Calculated properties

When YPd2Al [P63/mmc] (+3.38% shear strain between [11-20] and [1-100]) is calculated with HSE03, the theoretical band gap is 0.00 eV.

We ran GGA-PBEsol on the Sr-Au-Cu compound Sr<sub>2</sub>AuCu [Amm2] and found that its volume is 27.7 Å³/atom.

When Al<sub>4</sub>InAs<sub>2</sub>Sb<sub>3</sub> [Cm] (uniaxial strain ε = -1% along [010]) is calculated with PET-OMAD-S+D3(BJ) (machine-learned potential) (remark: without LO-TO splitting), the highest zone-center phonon is 353 cm-1.

When the Pt-Pd-Bi compound PtPd<sub>4</sub>Bi [C2/m] is calculated with r²SCAN, the volume is 16.4 Å³/atom.